compound & space group & system & functional & remark & result \\
\hline
asymmetric 40.5° grain boundary (5 -14 3)/(-5 -13 6) (Σ23) in CsCl-type ScAl & - & - & r2SCAN & may depend on the cell's size & radius of the largest interstitial hole, to the nearest nucleus 2.27 Å \\
alpha-Ti & P63/mmc & Zn migration by the vacancy mechanism, path: the lowest for long-range travel within one plane, on Ti's site, paired with a vacancy of Ti & RPBE & a rival form or path lies close; the same calculation in PBEsol missed its lab check & migration volume (positive if pressure raises the barrier) 2.3 Å³; slope of the migration barrier with tensile biaxial strain in the (001) plane -61 meV/%; slope of the migration barrier with tensile strain under uniaxial stress along [100] (minimum over orientations) -54 meV/%; slope of the migration barrier with tensile strain under uniaxial stress along [100] (maximum over orientations) 51 meV/% \\
glassy TiO2 & - & reaction Ti-O + H2O → Ti-OH + H-O of one molecule with one Ti-O bond, attack on Ti bonded to 5 O, cleaving one 1.82 Å bond to O that bridges 2 Ti at 146°, site chosen for low product energy & r2SCAN on r2SCAN+rVV10 geometries & not checked against measurements; a learned potential made the glass; other bonds change too; the search is unsure in glasses with a metal & energy of the molecule beside the bond before it reacts (relative to the free gas and the empty glass) 0.51 eV \\
wz-AlN:Mg,Si with 8.33% Mg and 8.33% Si as percentages of all cation sites & - & stress-free, Al40Mg4Si4N48 SQS supercell, one configuration, monodomain & PBEsol & not checked against measurements & piezoelectric constant e33 1.57 C/m²; piezoelectric constant e31 -0.63 C/m²; piezoelectric constant e15 -0.35 C/m²; piezoelectric constant e31,f of a clamped film -1.12 C/m² \\